Compound, Space group, Case, Theory, Remark, Result, expt.
FeCo6Ga3, "P21/m, #11", -, HSE06, -, density of states within about 0.4 eV of the Fermi level 0.300 states/eV per atom; spin polarisation near the Fermi level -19.92 %; largest spin moment on one atom 3.275 μB, -
Ti2TaMo2, "R-3m, #166", "neutral Ta on the Ti site, 35-site supercell, all Δμ = 0 relative to the elemental phases", HSE06, doubtful: it includes the strain energy of another functional's geometry, formation energy 0.0 eV, -
Heusler TiCo2Sn, Fm-3m, "(110) surface, 4.2 Å film", PBEsol, -, surface energy 1.7 J/m2, -
Zr10NiSnSb4, "C2, #5", "neutral vacancy on the Zr sublattice (15-fold site), calculated in a cell of 32 atoms", HSE06, -, density of states within about 0.4 eV of the Fermi level 0.649 states/eV per atom, -
ZrMoGe(100), "Pnma, #62", film thickness 7.0 Å, LDA, doubtful: it includes the strain energy of another functional's geometry, surface energy 2.9 J/m2, -
Rb2PdF6, "Fm-3m, #225", -, HSE06, -, lattice constant a 8.719 Å; density 3.921 g/cm³; mean distance to the nearest neighbour 2.167 Å; shortest distance between two atoms 1.902 Å, "a = 8.57 Å (cubic, X-ray powder diffraction)"
Ba8Pd3Cu, "R-3m, #166", "Pt atom occupying a Pd lattice site, sublattice concentration 1/6", r2SCAN, -, substitution energy -0.8 eV, -
Zr3Fe, "P4/mmm, #123", -, MS-B86bl, -, density of states within about 0.2 eV of the Fermi level 0.946 states/eV per atom; mean Fermi velocity 3.588 10⁵ m/s; spin polarisation near the Fermi level 3.15 %; largest spin moment on one atom 1.197 μB, -
Sr2PdCu4Sb3, P-4m2, "neutral Pd-on-Cu antisite (site 2 of 3), 30-atom cell", HSE06, -, density of states within about 0.4 eV of the Fermi level 0.260 states/eV per atom, -
SrScCuTe3(010), "P21/m, #11", film thickness 6.3 Å, r2SCAN, -, electron affinity 3.8 eV, -
PdSe6Cl2, "P21/c, #14", "Te atom occupying a Cl lattice site, doped with 12.5% tellurium", rVV10, -, net spin moment of the cell 1 μB; largest spin moment on one atom 0.252 μB, -
La2NTe, Cccm, -, HSE12s, -, density of states within about 0.4 eV of the Fermi level 0.460 states/eV per atom, -